Relaxed structures from a DFT study of interstitial As at the 30° Shockley partial in Si (Fd-3m)

They can include metastable forms and reference structures, such as a clean host or a free molecule. Learned potentials proposed many of the starting structures, and made any amorphous part.

The defect in the perfect supercell (AsSi576, charge +1), relaxed in r2SCAN:
577
Lattice="20.0042 -18.8602 0 20.0042 18.8602 0 0 0 15.3993" pbc="T T T"
Si 20.006 -16.499 0
Si 22.229 -15.715 0
Si 15.558 -13.357 0
Si 22.224 -13.359 0
Si 17.78 -12.573 0
Si 24.446 -12.574 0
Si 11.115 -10.213 0
Si 17.777 -10.217 0
Si 24.44 -10.218 0
Si 13.336 -9.428 0
Si 19.999 -9.432 0
Si 26.662 -9.434 0
Si 13.334 -7.071 0
Si 19.988 -7.076 0
Si 26.557 -7.079 0.04
Si 8.895 -6.283 0
Si 15.554 -6.287 0
Si 22.205 -6.286 0.003
Si 8.892 -3.926 0
Si 15.555 -3.93 0
Si 22.212 -3.929 0.001
Si 28.841 -3.89 0.013
Si 35.581 -3.92 0.017
Si 4.452 -3.138 0
Si 11.114 -3.141 0
Si 17.777 -3.148 0
Si 24.431 -3.137 0.003
Si 4.45 -0.781 0
Si 11.114 -0.784 0
Si 17.781 -0.792 0
Si 24.439 -0.78 0.001
Si 37.793 -0.779 0.001
Si 31.094 -0.721 0.022
Si 0.007 0.005 0
Si 6.672 0.006 0
Si 13.336 0 0
Si 20.002 -0.002 0
Si 26.659 0.013 0.003
Si 33.339 0.005 0.003
Si 6.671 2.364 0
Si 13.338 2.357 0
Si 20.006 2.355 0.001
Si 26.667 2.369 0.001
Si 33.34 2.364 -0.001
Si 8.895 3.15 0
Si 15.566 3.126 0.002
Si 22.227 3.145 0.001
Si 35.563 3.146 0
Si 28.889 3.156 0.002
Si 15.577 5.478 0.006
Si 22.232 5.501 0.001
Si 28.894 5.511 0
Si 11.12 6.301 -0.001
Si 17.794 6.277 0.003
Si 24.453 6.291 0.001
Si 31.118 6.291 0
Si 17.801 8.634 0.005
Si 24.457 8.648 0
Si 11.134 8.667 0.013
Si 20.021 9.427 0.002
Si 26.677 9.435 0
Si 20.032 11.784 0.005
Si 26.679 11.792 0
Si 15.708 12.593 0.038
Si 22.247 12.577 0.002
Si 22.235 14.934 0.001
Si 17.799 15.725 0
Si 28.731 -6.24 0.089
Si 31.053 -3.065 0.055
Si 13.416 9.304 0.102
Si 13.599 11.666 0.23
Si 18.894 -15.716 1.925
Si 18.891 -13.359 1.925
Si 25.561 -13.357 1.924
Si 14.447 -12.571 1.925
Si 21.113 -12.575 1.925
Si 14.446 -10.215 1.925
Si 21.108 -10.219 1.925
Si 27.777 -10.215 1.925
Si 10.005 -9.427 1.924
Si 16.667 -9.43 1.925
Si 23.329 -9.431 1.927
Si 10.005 -7.07 1.924
Si 16.662 -7.074 1.925
Si 23.289 -7.075 1.942
Si 29.986 -7.078 1.909
Si 12.224 -6.285 1.924
Si 18.883 -6.29 1.926
Si 32.212 -6.271 1.909
Si 5.561 -3.924 1.925
Si 12.223 -3.928 1.925
Si 18.886 -3.935 1.924
Si 25.534 -3.921 1.932
Si 32.231 -3.911 1.917
Si 7.783 -3.139 1.925
Si 14.445 -3.143 1.924
Si 21.106 -3.143 1.926
Si 27.751 -3.116 1.946
Si 34.455 -3.134 1.931
Si 1.116 -0.782 1.925
Si 7.781 -0.782 1.925
Si 14.446 -0.786 1.925
Si 21.111 -0.787 1.925
Si 27.765 -0.762 1.934
Si 34.453 -0.778 1.927
Si 3.339 0.004 1.925
Si 10.003 0.002 1.925
Si 16.671 -0.009 1.925
Si 23.331 0.004 1.926
Si 29.985 0.034 1.948
Si 36.678 0.004 1.925
Si 16.676 2.346 1.928
Si 3.336 2.361 1.925
Si 10.003 2.359 1.925
Si 23.337 2.36 1.925
Si 29.998 2.385 1.934
Si 36.675 2.361 1.925
Si 5.559 3.146 1.925
Si 12.225 3.142 1.925
Si 18.896 3.138 1.926
Si 32.228 3.148 1.926
Si 25.558 3.15 1.926
Si 12.229 5.5 1.926
Si 18.903 5.494 1.928
Si 25.564 5.507 1.925
Si 32.229 5.505 1.925
Si 7.78 6.288 1.924
Si 21.123 6.286 1.926
Si 27.785 6.294 1.926
Si 21.13 8.643 1.928
Si 27.788 8.65 1.924
Si 9.997 9.426 1.929
Si 16.704 9.412 1.941
Si 23.349 9.434 1.926
Si 23.352 11.79 1.928
Si 18.951 12.572 1.946
Si 25.571 12.579 1.926
Si 18.905 14.931 1.929
Si 21.125 15.722 1.926
Si 25.493 -6.278 1.962
Si 14.475 6.214 1.955
Si 14.511 8.549 2.009
Si 16.748 11.774 1.969
Si 20.005 -16.501 3.85
Si 22.228 -15.715 3.85
Si 15.558 -13.358 3.85
Si 22.226 -13.358 3.849
Si 17.78 -12.574 3.85
Si 24.449 -12.572 3.85
Si 11.114 -10.213 3.85
Si 17.776 -10.217 3.85
Si 13.336 -9.429 3.849
Si 13.331 -7.072 3.849
Si 26.662 -7.072 3.85
Si 8.898 -6.283 3.849
Si 15.55 -6.287 3.848
Si 28.889 -6.28 3.846
Si 8.893 -3.926 3.85
Si 15.553 -3.93 3.849
Si 28.887 -3.923 3.848
Si 17.776 -3.151 3.847
Si 11.114 -3.141 3.85
Si 31.111 -3.139 3.849
Si 17.782 -0.797 3.847
Si 37.789 -0.784 3.85
Si 0.003 0.002 3.85
Si 13.336 -0.001 3.85
Si 20 -0.003 3.849
Si 20.008 2.353 3.849
Si 22.227 3.144 3.849
Si 35.563 3.145 3.85
Si 8.892 5.503 3.85
Si 22.235 5.5 3.849
Si 24.454 6.292 3.849
Si 31.118 6.291 3.85
Si 24.461 8.648 3.848
Si 26.68 9.437 3.848
Si 13.341 11.783 3.839
Si 26.683 11.793 3.848
Si 15.569 12.573 3.848
Si 17.787 15.719 3.85
Si 24.444 -10.215 3.85
Si 19.998 -9.433 3.851
Si 26.667 -9.429 3.851
Si 19.981 -7.076 3.857
Si 22.196 -6.285 3.864
Si 22.212 -3.928 3.853
Si 35.569 -3.93 3.852
Si 4.452 -3.138 3.851
Si 24.432 -3.135 3.857
Si 4.449 -0.781 3.85
Si 11.114 -0.784 3.85
Si 24.439 -0.779 3.854
Si 31.115 -0.778 3.851
Si 6.671 0.004 3.85
Si 26.658 0.015 3.858
Si 33.339 0.005 3.851
Si 6.67 2.361 3.85
Si 13.338 2.355 3.851
Si 26.667 2.37 3.854
Si 33.34 2.362 3.85
Si 8.893 3.146 3.85
Si 15.571 3.112 3.862
Si 28.888 3.16 3.858
Si 15.583 5.46 3.875
Si 28.894 5.514 3.853
Si 11.116 6.286 3.85
Si 17.796 6.275 3.856
Si 11.116 8.644 3.853
Si 17.811 8.633 3.863
Si 13.342 9.419 3.856
Si 20.028 9.427 3.858
Si 20.042 11.784 3.868
Si 22.255 12.578 3.859
Si 22.236 14.935 3.852
Si 18.894 -15.716 5.774
Si 18.892 -13.359 5.774
Si 25.561 -13.357 5.775
Si 14.446 -12.572 5.774
Si 21.115 -12.574 5.774
Si 14.444 -10.216 5.774
Si 21.111 -10.217 5.774
Si 27.781 -10.214 5.775
Si 10.005 -9.426 5.775
Si 16.665 -9.431 5.774
Si 23.332 -9.43 5.774
Si 10.004 -7.069 5.775
Si 16.653 -7.074 5.775
Si 23.328 -7.073 5.774
Si 30.003 -7.071 5.774
Si 12.224 -6.285 5.775
Si 18.869 -6.289 5.774
Si 25.553 -6.284 5.774
Si 32.23 -6.29 5.774
Si 5.563 -3.924 5.775
Si 12.223 -3.928 5.775
Si 18.882 -3.933 5.774
Si 25.552 -3.926 5.774
Si 32.229 -3.93 5.774
Si 7.784 -3.138 5.775
Si 14.444 -3.145 5.775
Si 21.101 -3.141 5.774
Si 27.775 -3.137 5.774
Si 34.452 -3.141 5.774
Si 1.115 -0.783 5.774
Si 7.782 -0.782 5.775
Si 14.446 -0.788 5.775
Si 21.108 -0.785 5.775
Si 27.778 -0.779 5.774
Si 34.453 -0.783 5.774
Si 3.337 0.003 5.775
Si 10.004 0.003 5.775
Si 16.675 -0.024 5.775
Si 23.327 0.007 5.775
Si 30.001 0.006 5.774
Si 36.676 0.002 5.774
Si 16.686 2.324 5.775
Si 3.335 2.36 5.774
Si 10.004 2.36 5.775
Si 23.335 2.363 5.775
Si 30.004 2.365 5.775
Si 36.675 2.359 5.774
Si 5.558 3.146 5.775
Si 12.227 3.143 5.775
Si 18.899 3.133 5.775
Si 32.227 3.148 5.774
Si 25.555 3.156 5.775
Si 12.228 5.5 5.776
Si 18.91 5.49 5.775
Si 25.562 5.511 5.775
Si 32.228 5.504 5.774
Si 7.78 6.288 5.775
Si 14.454 6.277 5.775
Si 21.129 6.282 5.775
Si 27.782 6.3 5.775
Si 14.458 8.641 5.775
Si 21.141 8.639 5.775
Si 27.787 8.654 5.775
Si 10.001 9.432 5.775
Si 16.682 9.426 5.775
Si 23.357 9.433 5.775
Si 16.677 11.784 5.774
Si 23.368 11.79 5.775
Si 18.904 12.575 5.775
Si 25.582 12.58 5.775
Si 18.899 14.932 5.774
Si 21.122 15.72 5.775
Si 20.005 -16.501 7.699
Si 22.228 -15.715 7.699
Si 15.557 -13.358 7.699
Si 22.226 -13.359 7.699
Si 17.78 -12.574 7.699
Si 24.449 -12.572 7.7
Si 11.114 -10.213 7.7
Si 17.776 -10.217 7.699
Si 24.444 -10.215 7.699
Si 13.335 -9.428 7.7
Si 19.998 -9.432 7.698
Si 26.667 -9.428 7.699
Si 13.331 -7.072 7.701
Si 19.981 -7.076 7.692
Si 26.661 -7.071 7.699
Si 8.898 -6.282 7.701
Si 15.55 -6.287 7.701
Si 22.196 -6.285 7.685
Si 28.889 -6.28 7.702
Si 8.893 -3.926 7.7
Si 15.553 -3.93 7.7
Si 22.212 -3.928 7.695
Si 28.887 -3.922 7.7
Si 35.568 -3.929 7.696
Si 17.776 -3.151 7.702
Si 4.452 -3.138 7.699
Si 11.114 -3.141 7.7
Si 24.431 -3.135 7.691
Si 31.111 -3.138 7.698
Si 4.449 -0.781 7.699
Si 11.114 -0.784 7.7
Si 17.782 -0.797 7.703
Si 24.439 -0.779 7.696
Si 31.115 -0.778 7.697
Si 37.789 -0.784 7.698
Si 0.003 0.002 7.699
Si 6.671 0.004 7.7
Si 13.336 -0.001 7.7
Si 20 -0.003 7.701
Si 26.658 0.015 7.691
Si 33.339 0.005 7.697
Si 6.67 2.361 7.7
Si 13.338 2.356 7.7
Si 20.007 2.353 7.701
Si 26.667 2.37 7.696
Si 33.34 2.362 7.699
Si 8.893 3.146 7.7
Si 15.571 3.112 7.688
Si 22.227 3.144 7.701
Si 35.563 3.145 7.699
Si 28.887 3.16 7.692
Si 8.892 5.503 7.7
Si 15.583 5.46 7.676
Si 22.235 5.5 7.702
Si 28.893 5.514 7.696
Si 11.116 6.287 7.7
Si 17.795 6.275 7.695
Si 24.454 6.292 7.701
Si 31.118 6.291 7.699
Si 11.115 8.645 7.698
Si 17.81 8.634 7.688
Si 24.46 8.648 7.702
Si 13.342 9.42 7.694
Si 20.028 9.427 7.693
Si 26.68 9.437 7.701
Si 13.341 11.783 7.709
Si 20.041 11.785 7.682
Si 26.683 11.793 7.702
Si 15.568 12.574 7.701
Si 22.255 12.578 7.691
Si 22.235 14.935 7.698
Si 17.787 15.719 7.699
Si 14.51 8.551 9.542
Si 18.894 -15.716 9.624
Si 18.89 -13.359 9.623
Si 25.561 -13.357 9.625
Si 14.447 -12.571 9.624
Si 21.113 -12.575 9.623
Si 14.446 -10.214 9.624
Si 21.108 -10.219 9.623
Si 27.777 -10.214 9.624
Si 10.005 -9.426 9.625
Si 16.667 -9.43 9.624
Si 23.328 -9.431 9.621
Si 10.005 -7.069 9.626
Si 16.662 -7.073 9.624
Si 23.288 -7.075 9.607
Si 29.986 -7.077 9.639
Si 12.224 -6.284 9.626
Si 18.882 -6.29 9.623
Si 25.493 -6.278 9.587
Si 32.212 -6.271 9.639
Si 5.561 -3.924 9.625
Si 12.223 -3.927 9.625
Si 18.886 -3.935 9.625
Si 25.534 -3.921 9.616
Si 32.23 -3.91 9.63
Si 7.782 -3.139 9.625
Si 14.444 -3.143 9.625
Si 21.106 -3.143 9.622
Si 27.75 -3.116 9.602
Si 34.455 -3.133 9.617
Si 1.116 -0.782 9.623
Si 7.781 -0.782 9.625
Si 14.446 -0.786 9.626
Si 21.111 -0.787 9.624
Si 27.765 -0.762 9.615
Si 34.453 -0.777 9.621
Si 3.338 0.004 9.624
Si 10.003 0.002 9.625
Si 16.671 -0.008 9.625
Si 23.331 0.004 9.623
Si 29.984 0.034 9.6
Si 36.678 0.004 9.623
Si 16.676 2.346 9.623
Si 3.336 2.361 9.624
Si 10.003 2.359 9.625
Si 23.337 2.36 9.625
Si 29.998 2.385 9.615
Si 36.675 2.361 9.623
Si 5.559 3.146 9.625
Si 12.225 3.143 9.626
Si 18.896 3.138 9.624
Si 32.228 3.149 9.623
Si 25.558 3.151 9.623
Si 12.229 5.5 9.624
Si 18.903 5.495 9.623
Si 25.563 5.507 9.625
Si 32.229 5.506 9.624
Si 14.475 6.216 9.596
Si 7.78 6.288 9.626
Si 21.123 6.286 9.624
Si 27.784 6.294 9.624
Si 21.129 8.643 9.623
Si 27.788 8.65 9.625
Si 9.997 9.427 9.621
Si 16.704 9.413 9.609
Si 23.349 9.434 9.624
Si 16.746 11.775 9.581
Si 23.352 11.79 9.622
Si 18.95 12.573 9.604
Si 25.571 12.579 9.624
Si 18.905 14.931 9.62
Si 21.125 15.721 9.623
Si 13.595 11.669 11.321
Si 13.415 9.307 11.449
Si 20.006 -16.499 11.549
Si 22.229 -15.715 11.549
Si 15.558 -13.357 11.549
Si 22.224 -13.359 11.549
Si 17.78 -12.573 11.549
Si 24.446 -12.574 11.549
Si 11.115 -10.213 11.55
Si 17.777 -10.217 11.549
Si 24.44 -10.218 11.548
Si 13.336 -9.428 11.549
Si 19.999 -9.432 11.549
Si 26.662 -9.433 11.549
Si 13.334 -7.071 11.55
Si 19.988 -7.076 11.548
Si 26.557 -7.079 11.508
Si 15.554 -6.286 11.549
Si 22.205 -6.286 11.545
Si 28.731 -6.239 11.459
Si 15.555 -3.93 11.549
Si 22.212 -3.929 11.548
Si 28.84 -3.89 11.535
Si 35.581 -3.919 11.53
Si 4.452 -3.138 11.55
Si 17.777 -3.147 11.549
Si 24.431 -3.137 11.545
Si 31.053 -3.064 11.493
Si 4.45 -0.781 11.549
Si 17.781 -0.792 11.549
Si 24.439 -0.78 11.548
Si 37.793 -0.778 11.548
Si 31.094 -0.72 11.527
Si 0.007 0.005 11.549
Si 6.672 0.006 11.55
Si 20.001 -0.002 11.549
Si 26.659 0.013 11.546
Si 33.339 0.006 11.546
Si 6.671 2.364 11.55
Si 20.006 2.355 11.549
Si 26.667 2.369 11.549
Si 33.34 2.364 11.55
Si 15.566 3.127 11.549
Si 22.227 3.145 11.549
Si 35.563 3.146 11.548
Si 28.889 3.156 11.547
Si 15.576 5.479 11.545
Si 22.232 5.502 11.549
Si 28.894 5.511 11.549
Si 17.793 6.278 11.548
Si 24.452 6.291 11.549
Si 31.118 6.291 11.549
Si 17.801 8.635 11.545
Si 24.457 8.648 11.549
Si 11.134 8.667 11.537
Si 20.02 9.428 11.548
Si 26.677 9.436 11.55
Si 20.031 11.785 11.544
Si 26.678 11.792 11.55
Si 15.706 12.594 11.512
Si 22.247 12.577 11.548
Si 22.235 14.934 11.549
Si 17.8 15.726 11.549
Si 8.895 -6.283 11.55
Si 8.892 -3.926 11.55
Si 11.114 -3.141 11.55
Si 11.114 -0.784 11.55
Si 13.336 0.001 11.55
Si 13.338 2.358 11.551
Si 8.895 3.15 11.55
Si 8.896 5.509 11.551
Si 11.12 6.302 11.552
Si 18.894 -15.716 13.474
Si 18.89 -13.359 13.474
Si 25.561 -13.355 13.474
Si 14.447 -12.571 13.474
Si 21.113 -12.575 13.474
Si 14.446 -10.215 13.474
Si 21.109 -10.219 13.474
Si 27.795 -10.207 13.474
Si 10.004 -9.427 13.474
Si 16.668 -9.43 13.474
Si 23.33 -9.431 13.474
Si 30.027 -9.382 13.475
Si 10.004 -7.069 13.475
Si 16.662 -7.073 13.474
Si 23.306 -7.073 13.474
Si 29.579 -7.039 13.474
Si 12.225 -6.285 13.475
Si 18.882 -6.289 13.474
Si 25.519 -6.281 13.474
Si 31.501 -5.818 13.471
Si 5.561 -3.925 13.475
Si 12.224 -3.928 13.475
Si 18.886 -3.932 13.474
Si 25.532 -3.924 13.474
Si 32.183 -3.654 13.473
Si 34.489 -3.151 13.473
Si 7.782 -3.139 13.475
Si 14.445 -3.143 13.474
Si 21.106 -3.143 13.474
Si 27.747 -3.12 13.474
Si 1.117 -0.782 13.474
Si 7.782 -0.781 13.475
Si 14.447 -0.786 13.475
Si 21.11 -0.786 13.474
Si 27.767 -0.765 13.474
Si 34.453 -0.783 13.474
Si 3.339 0.004 13.474
Si 10.004 0.004 13.475
Si 16.672 -0.009 13.475
Si 23.331 0.004 13.474
Si 29.988 0.024 13.474
Si 36.679 0.003 13.474
Si 16.677 2.346 13.475
Si 3.336 2.361 13.474
Si 10.005 2.361 13.475
Si 23.336 2.361 13.474
Si 29.999 2.378 13.474
Si 36.674 2.361 13.474
Si 5.559 3.148 13.475
Si 12.227 3.147 13.475
Si 18.896 3.138 13.475
Si 32.227 3.149 13.474
Si 25.557 3.151 13.474
Si 12.232 5.505 13.475
Si 18.902 5.495 13.475
Si 25.562 5.508 13.474
Si 32.229 5.506 13.474
Si 7.779 6.294 13.475
Si 14.468 6.254 13.476
Si 21.122 6.286 13.475
Si 27.784 6.294 13.474
Si 14.479 8.607 13.475
Si 21.128 8.643 13.475
Si 27.787 8.65 13.474
Si 16.693 9.411 13.475
Si 23.348 9.433 13.475
As 12.765 11.214 13.476
Si 16.722 11.769 13.474
Si 23.352 11.79 13.475
Si 18.932 12.571 13.475
Si 25.571 12.579 13.475
Si 18.904 14.93 13.474
Si 21.125 15.721 13.475
Si 8.896 5.509 15.398
